First-principles data

With DFT-PBEsol, we obtain for AgHfSi₂ (space group P4/nmm, tetragonal) (on the lattice of HfCuSi2) a bulk modulus K of 199 GPa.

With SevenNet-0 (machine-learned potential), we obtain for In₅CuS₄Se₄ (space group P4̄2m, tetragonal) a bulk modulus K of 30 GPa.